Q: What does r2SCAN give for Eu2TeF2 (I4/mmm)?
A: The depth of the opposite-spin VBM below the overall VBM is 1.79 eV and the energy of the other spin channel's band edge above the conduction band minimum is 0.72 eV.

Q: What does r2SCAN give for HfAuGa (F-43m)?
A: The conduction-band density-of-states effective mass is 1.2 m_e, the conduction-band effective DOS at 300 K is 3.3e+19 cm^-3, the E_CB2 − E_CB1 is 1.26 eV, the effective mass of holes is 0.91 m_e, the mdh* is 4.5 m_e and the hole effective density of states (Nv) at 300 K is 2.4e+20 cm^-3.

Task: estimate the r2SCAN+U result for α-quartz-type FePO4 (P3121).
Answer: mean atoms-in-molecules (AIM) basin volume for Fe 9.8 Å^3, mean atoms-in-molecules (AIM) basin volume for P 2.8 Å^3 and mean atoms-in-molecules (AIM) basin volume for O 17.6 Å^3

Q: What does r2SCAN give for Nb-1212 (Sr2GdCu2NbO8) (I4/mcm)?
A: The hole eff. mass (ab plane) is 0.43 m_e.

Q: What does r2SCAN+rVV10 give for TlPuBr4 (C2/m)?
A: The enthalpy of formation is -1.56 eV/atom.

Q: What does r2SCAN+rVV10 give for HgCdSeS (R3m)?
A: The mean Bader charge on mercury atoms is 0.46 e, the mean Bader charge on cadmium atoms is 0.91 e, the mean Bader charge on selenium atoms is -0.54 e and the mean Bader charge on sulfur atoms is -0.84 e.

Q: What does r2SCAN give for Na5NdW4O16 (I41/a)?
A: The Vzz(W) is -14.9 ×10²¹ V/m² and the electric field gradient asymmetry η at the tungsten nucleus is 0.26.

Task: estimate the r2SCAN result for HoMo6S8 (R-3).
Answer: first-neighbor distance r(Mo–S) 2.41 Å and first-neighbor distance r(Ho–S) 2.69 Å

Q: What does r2SCAN+rVV10 give for PbH3SBr3 (Cm)?
A: The electron band mass is 0.77 m_e.

Task: estimate the r2SCAN+rVV10 result for FrCuCmS3 (Cmcm).
Answer: site-resolved magnetic moment (Cu) -0.29 μ_B and Cm local moment mCm 6.54 μ_B

Q: What does r2SCAN give for CaNiCu2 (R-3m)?
A: The bare Drude plasma energy is 4.00 eV, the minimum Drude plasma frequency over polarization directions is 3.87 eV, the ħω of the lowest plasmon is 9.79 eV, the −ε1/ε2 at 633 nm is 0.34, the solar absorptance at zero transmittance is 36 % and the T_vis of a 10 nm film is 28 %.

Q: What does r2SCAN+rVV10 give for Sn6GeF16 (C2/c)?
A: The enthalpy of formation is -2.52 eV/atom.

Task: estimate the r2SCAN result for FeON (I4/mmm).
Answer: bulk modulus 157 GPa

Task: estimate the r2SCAN result for LiNiPa2S5 (Cmc21).
Answer: plasma frequency ωp 1.10 eV, root mean square (RMS) electron velocity on the Fermi surface 1.35 ×10⁵ m/s, interconnect figure of merit ρλ 64.8 ×10⁻¹⁶ Ω m², minimum unscreened plasma frequency 0.72 eV, maximum plasma frequency 1.41 eV and product of resistivity and electron mean free path along the most favourable axis 38.7 ×10⁻¹⁶ Ω m²

Task: estimate the r2SCAN result for InSn5 (Cmmm).
Answer: dip position in the reflection spectrum 700 nm and reflectivity at the dip 82 %

Q: What does r2SCAN+rVV10 give for Sr2CeHfAs4 (P2/m)?
A: The Vzz(Hf) is -4.91 ×10²¹ V/m², the electric field gradient asymmetry η at the hafnium nucleus is 0.05, the magnitude of the Hf quadrupole coupling constant is 400 MHz and the max. NQR freq. (Hf) is 85.8 MHz.

Task: estimate the r2SCAN result for Mg2Rh4GaSn (P4/mmm).
Answer: mean Bader charge on magnesium atoms 1.61 e, mean Bader charge on rhodium atoms -1.05 e, mean Bader charge on gallium atoms 0.45 e and mean Bader charge on tin atoms 0.53 e

Task: estimate the r2SCAN result for Ba6IrPt (R-3).
Answer: C15 -0.7 GPa

Task: estimate the r2SCAN result for Hf2TiInC (P4/mmm).
Answer: magnetic moment per atom 0.00 Bohr magnetons per atom

Task: estimate the r2SCAN shifted to the HSE06 gap result for AlAmTeO6 (P-31c).
Answer: ordinary refractive index at 589 nm 1.88 and refractive index nc at 589 nm 1.89

Q: What does r2SCAN+U+rVV10 give for CsMgTiI6 (C2)?
A: The V/N is 45.0 Å^3/atom.

Q: What does r2SCAN give for HgO (I4/mmm)?
A: The enthalpy of formation is -0.24 eV/atom.
Experiment gives HgO (red, Pnma) a formation enthalpy of -90.8 kJ/mol (298.15 K).

Task: estimate the r2SCAN result for Y5Pd4Ag (P4/mmm).
Answer: first-neighbor distance r(Y–Pd) 3.01 Å and first-neighbor distance r(Y–Ag) 3.13 Å

Q: What does r2SCAN give for K3RhF6 (C2/m)?
A: The energy above the convex hull is 18 meV per atom, the atomization energy per atom is 3.95 eV/atom and the crystallographic density Dx is 3.32 g/cm3.

Task: estimate the HSE06 result for Ca3EuN2I2 (Pm).
Answer: calculated smallest direct gap 1.70 eV

Q: What does r2SCAN give for CaY2RhO6 (P21/c)?
A: The saturation magnetization is 0.093 T.

Q: What does r2SCAN+U give for Li4Y3VO8 (C2)?
A: The mean combined spin moment of each V atom and the polarization it induces is 2 μ_B.

Task: estimate the r2SCAN result for Sr2Co2Ge2N (C2/m).
Answer: enthalpy of formation -0.52 eV/atom

Q: What does r2SCAN give for La2Pt7Ga12 (P-6)?
A: The DOS at the Fermi level is 0.23 per eV per atom.

Task: estimate the r2SCAN result for ScNi2Sb (P63/mmc).
Answer: ρλ product along the least favorable axis 23.1 ×10⁻¹⁶ Ω m²

Q: What does r2SCAN give for CoNiPd2As2 (Ibam)?
A: The interband ε2 at 3 eV is 15 and the interband ε2 at 5 eV is 5.3.

Task: estimate the r2SCAN result for SrRuO3 (C2221).
Answer: Vzz(Ru) 6.09 ×10²¹ V/m², electric field gradient asymmetry η at the ruthenium nucleus 0.37, magnitude of the Ru quadrupole coupling constant 67.7 MHz and max. NQR freq. (Ru) 19.8 MHz